DFT results

compound; space group; functional; K_0 [GPa]
TaNbCN; P3m1, trigonal; MACE-MPA-0 (machine-learned potential); 288
YPd3Ga4; P4/mmm, tetragonal; PBEsol; 113
Li2SnS3; Cmc2_1, orthorhombic; MACE-MPA-0+D3(BJ) (machine-learned potential); 37
Sr3Pd2As3; Cmcm, orthorhombic; PBEsol; 57